Computed values

Calculations on InGa3P3Sb [P3m1, #156] (+1.6% biaxial strain parallel to (11-20)) with r2SCAN+D3(BJ)-ATM+SOC yield an energy difference ΔE with respect to the unstrained lattice of 5.546 meV per atom and a direction-averaged in-plane stress σip (positive for tension) of 2.336 GPa.
With DFT (PBEsol), we obtain for La3Tl3S3TeSe2 [Cm, #8] (+5.4% shear, axes [100] and [010]) an energy difference ΔE with respect to the unstrained lattice of 6.345 meV per atom and a tangential stress of 1.238 GPa.
With r2SCAN+D3(BJ), we obtain for ZrTiTe4 [P2/m, #10] (-2% uniaxial deformation along [001]) an energy difference ΔE with respect to the unstrained lattice of 2.843 meV per atom and a uniaxial tensile stress (negative in compression) of -1.593 GPa.
With DFT (PBEsol), we obtain for Cd4SSe2Te [R3m, #160] (+2% (10-10) biaxial strain, out-of-plane dimension fixed) an energy difference ΔE with respect to the unstrained lattice of 7.725 meV per atom and a direction-averaged in-plane stress σip (positive for tension) of 2.066 GPa.
With DFT-LDA, we obtain for Cs2SeI4 [I4/mmm, #139] (+3% (001) biaxial strain, out-of-plane dimension fixed) an energy difference ΔE with respect to the unstrained lattice of 5.345 meV per atom and a direction-averaged in-plane stress σip (positive for tension) of 0.619 GPa.
With DFT (PBEsol), we obtain for SrO2 [Cmcm, #63] (-1% biaxial strain parallel to (001)) an energy difference ΔE with respect to the unstrained lattice of 1.521 meV per atom and a direction-averaged in-plane stress σip (positive for tension) of -1.475 GPa.
Calculations on Hg2STe [P-4m2, #115] (+3% (001) biaxial strain, out-of-plane dimension fixed) with r2SCAN+rVV10 yield an energy difference ΔE with respect to the unstrained lattice of 16.60 meV per atom and a direction-averaged in-plane stress σip (positive for tension) of 2.778 GPa.
With SevenNet-l3i5 (machine-learned potential), we obtain for cubic WO3 (+3.6% biaxial strain parallel to (111)) an energy difference ΔE with respect to the unstrained lattice of 29.59 meV per atom and a direction-averaged in-plane stress σip (positive for tension) of 9.097 GPa.
With DFT (PBEsol), we obtain for Sr2CN2F2 [P-3m1, #164] (-1% uniaxial deformation along [1-100]) an energy difference ΔE with respect to the unstrained lattice of 0.363 meV per atom and a uniaxial tensile stress (negative in compression) of -0.702 GPa.
Calculations on NaHS [I4/m, #87] (-1.2% biaxial strain parallel to (001)) with DFT (r2SCAN) yield an energy difference ΔE with respect to the unstrained lattice of 0.720 meV per atom and a direction-averaged in-plane stress σip (positive for tension) of -0.578 GPa.
Calculations on cubic perovskite CsHgF3 [Pm-3m] (-1.2% biaxial strain in the (111) plane) with PET-OMat-S (machine-learned potential) yield an energy difference ΔE with respect to the unstrained lattice of 1.071 meV per atom and a direction-averaged in-plane stress σip (positive for tension) of -0.703 GPa.
Calculations on Sn2Ge7Si3 [P3m1, #156] (+4.5% shear, axes [1-100] and [11-20]) with PET-OMat-S (machine-learned potential) yield an energy difference ΔE with respect to the unstrained lattice of 5.593 meV per atom and a tangential stress of 1.648 GPa.
Calculations on InGaAl2N4 [P-42m, #111] (-1% biaxial strain parallel to (001)) with vdW-DF yield an energy difference ΔE with respect to the unstrained lattice of 1.660 meV per atom and a direction-averaged in-plane stress σip (positive for tension) of -2.135 GPa.
Calculations on HfSnS2Se2 [P-3m1, #164] (-1.5% biaxial strain parallel to (0001)) with DFT-LDA yield an energy difference ΔE with respect to the unstrained lattice of 4.990 meV per atom and a direction-averaged in-plane stress σip (positive for tension) of -2.399 GPa.
Calculations on HgZn3STe3 [P3m1, #156] (+1.6% biaxial strain parallel to (10-10)) with DFT (PBEsol) yield an energy difference ΔE with respect to the unstrained lattice of 3.582 meV per atom and a direction-averaged in-plane stress σip (positive for tension) of 1.342 GPa.
Calculations on Ag2CdSiSSe3 [Cm, #8] (+2% biaxial strain parallel to (001)) with SevenNet-0 (machine-learned potential) yield an energy difference ΔE with respect to the unstrained lattice of 2.272 meV per atom and a direction-averaged in-plane stress σip (positive for tension) of 0.724 GPa.
With r2SCAN+SOC, we obtain for zinc-blende HgTe (-3% biaxial strain parallel to (001)) an energy difference ΔE with respect to the unstrained lattice of 7.937 meV per atom and a direction-averaged in-plane stress σip (positive for tension) of -1.230 GPa.
Calculations on ZnSiN2 [R-3m] (-0.5% uniaxial strain along [11-20]) with rMS-RPBEl yield an energy difference ΔE with respect to the unstrained lattice of 0.318 meV per atom and a uniaxial tensile stress (negative in compression) of -2.156 GPa.
Calculations on In2Ga3NAs4 [R3m] (+2% biaxial strain in the (0001) plane) with hybrid DFT (HSE06) yield an energy difference ΔE with respect to the unstrained lattice of 9.094 meV per atom and a direction-averaged in-plane stress σip (positive for tension) of 3.131 GPa.
With rVV10, we obtain for InSbGeTe4 [R3m] (-2% biaxial strain in the (0001) plane) an energy difference ΔE with respect to the unstrained lattice of 5.566 meV per atom and a direction-averaged in-plane stress σip (positive for tension) of -1.431 GPa.
With hybrid DFT (HSE06), we obtain for Sr2Ru4Si2AsP [Amm2] (-3% uniaxial strain along [010]) (remark: doubtful) an energy difference ΔE with respect to the unstrained lattice of 14.58 meV per atom.
Calculations on Ta2O5 [Cmmm, #65] (+2% biaxial strain parallel to (001)) with PET-OMAD-S (machine-learned potential) yield an energy difference ΔE with respect to the unstrained lattice of 18.32 meV per atom and a direction-averaged in-plane stress σip (positive for tension) of 10.16 GPa.
Calculations on TlInZnSiTe4 [I222] (+1.5% uniaxial strain along [100]) with DFT (r2SCAN) yield an energy difference ΔE with respect to the unstrained lattice of 1.172 meV per atom and a uniaxial tensile stress (negative in compression) of 0.813 GPa.
With MACE-MPA-0 (machine-learned potential), we obtain for Ge5Si3 [Pm, #6] (+1.2% biaxial strain parallel to (001)) an energy difference ΔE with respect to the unstrained lattice of 3.213 meV per atom and a direction-averaged in-plane stress σip (positive for tension) of 1.899 GPa.